According to HSE06+rVV10 on r2SCAN+rVV10 geometries, one Mo atom on free-standing pristine monolayer h-BN, at 2% biaxial tension (where it lands, in a periodic sheet of 72 atoms) has a highest filled level relative to the vacuum (on the atom's side) of -4.47 eV and a lowest empty level relative to the vacuum (on the atom's side) of -1.79 eV.
According to HSE06+rVV10 on r2SCAN+rVV10 geometries, one gold atom on a suspended hexagonal BN single layer containing a double vacancy (as adsorbed, periodic sheet model with 70 atoms) has a highest filled level relative to the vacuum (on the atom's side) of -6.22 eV and a lowest empty level relative to the vacuum (on the atom's side) of -5.08 eV.
At the r2SCAN+rVV10 level, one Y atom on free-standing monolayer 1T-PtSe2 with one Pt vacancy (where it lands from above, in a periodic sheet of 47 atoms) shows a highest filled level relative to the vacuum (on the atom's side) of -5.49 eV and a lowest empty level relative to the vacuum (on the atom's side) of -5.00 eV.
According to r2SCAN+rVV10, single Mg atom on freestanding h-BN monolayer with a 21.8° tilt grain boundary of pentagon-heptagon (5-7) pairs containing B-B bonds (where the adatom comes to rest from above, 2D periodic sheet model with 96 atoms) (remark: the cell has a second, opposite boundary) has a highest filled level relative to the vacuum (on the atom's side) of -4.54 eV and a lowest empty level relative to the vacuum (on the atom's side) of -2.38 eV.
At the r2SCAN+rVV10 level, Na/1H-MoS₂ free-standing monolayer with one S2 double vacancy, both S atoms of a column removed (one Na atom) (as adsorbed, periodic sheet model with 79 atoms) shows a highest filled level relative to the vacuum (on the atom's side) of -4.81 eV and a lowest empty level relative to the vacuum (on the atom's side) of -4.20 eV.
According to HSE06+rVV10 on r2SCAN+rVV10 geometries, one Rh atom on free-standing monolayer 1T-PtSe2 with one Se vacancy in the upper face (where it lands from above, in a periodic sheet of 47 atoms) has a highest filled level relative to the vacuum (on the atom's side) of -6.04 eV and a lowest empty level relative to the vacuum (on the atom's side) of -4.16 eV.
According to HSE06+rVV10 on r2SCAN+rVV10 geometries, one Mg atom on a free-standing 1H-WSe₂ sheet with an isolated W vacancy (where the adatom comes to rest from above, 2D periodic sheet model with 80 atoms) has a highest filled level relative to the vacuum (on the atom's side) of -5.40 eV and a lowest empty level relative to the vacuum (on the atom's side) of -4.79 eV.
According to HSE06+rVV10 on r2SCAN+rVV10 geometries, single Ti atom on suspended h-BN monolayer containing one Stone-Wales (5-7-7-5) defect (where the adatom comes to rest from above, 2D periodic sheet model with 72 atoms) (remark: the atom heals the defect) has a highest filled level relative to the vacuum (on the atom's side) of -3.79 eV and a lowest empty level relative to the vacuum (on the atom's side) of -2.31 eV.